Computed values

Within r2SCAN, Ba2CaOsO6 [Fm-3m] is found to have a theoretical density of 6.82 g/cc, a ΔE vs. competing phases of -63 meV per atom, an E<sub>coh</sub> of 5.67 eV/atom and a density of states at the Fermi level of 0.52 per eV per atom.